Q: What does r²SCAN+rVV10 give for the reaction Si-H* + AsH3 → Si-AsH2* + H2 on Si(110) covered by a monolayer of hydrogen (one atom bound to each uppermost Si) (cell footprint 1.25 nm²)?
A: The length of the new As-Si bond in the product is 2.40 angstrom.

Task: estimate the r²SCAN+rVV10 result for the reaction AsH3(g) → AsH2* + H* (dissociative adsorption) at the two atoms of one dimer (bare Si and bare Si) on clean 2×1 surface of pseudomorphic Si0.5Ge0.5(001) with the Si in-plane lattice parameter (in-plane strain −2.0%) (cell cross-section 2.36 nm² parallel to the surface) (remark: one random arrangement of the alloy).
Answer: As-Si bond length of the newly formed bond in the product 2.38 angstrom and H-Si bond length of the newly formed bond in the product 1.49 angstrom